{"compound": "PtGa intermetallic", "system": "(110) surface slab, about 10 Å thick", "method": "DFT-LDA", "D(E) averaged from about 0.2 eV below to about 0.2 eV above E_F [states/eV per atom]": 0.369}
{"compound": "fcc Ni", "system": "(001) surface, 8.8 Å film", "method": "GGA-PBE", "D(E) averaged from about 0.2 eV below to about 0.2 eV above E_F [states/eV per atom]": 1.687, "near-E_F spin polarization [%]": -79.49, "largest local spin magnetic moment μ_spin [μ_B]": 0.786}
{"compound": "orthorhombic NiSi", "space_group": "Pnma", "system": "(001) surface, 11.3 Å film", "method": "GGA-PBEsol", "D(E) averaged from about 0.2 eV below to about 0.2 eV above E_F [states/eV per atom]": 0.402}
{"compound": "silver antimonide Ag₃Sb", "space_group": "Pmmn", "method": "PBEsol+D3", "D(E) averaged from about 0.2 eV below to about 0.2 eV above E_F [states/eV per atom]": 0.252}
{"compound": "Sb", "system": "(0001) surface slab, about 7 Å thick", "method": "GGA-PBEsol", "remark": "doubtful", "D(E) averaged from about 0.2 eV below to about 0.2 eV above E_F [states/eV per atom]": 0.104}
{"compound": "tantalum niobium carbide TaNbC", "space_group": "P3m1", "system": "(11-20) surface, 6.2 Å film", "method": "rev-vdW-DF2", "D(E) averaged from about 0.2 eV below to about 0.2 eV above E_F [states/eV per atom]": 0.931}
{"compound": "Cu", "system": "(111) surface slab, about 8 Å thick, with Fe for the outermost Cu", "method": "GGA-PBEsol", "D(E) averaged from about 0.2 eV below to about 0.2 eV above E_F [states/eV per atom]": 1.006, "near-E_F spin polarization [%]": -56.28, "largest local spin magnetic moment μ_spin [μ_B]": 2.539}
{"compound": "W₃Ge₂Si₄", "system": "(100) surface slab, about 12 Å thick ({112} on the underlying tetragonal axes), with V for the outermost Si", "method": "revPBE", "D(E) averaged from about 0.2 eV below to about 0.2 eV above E_F [states/eV per atom]": 0.475}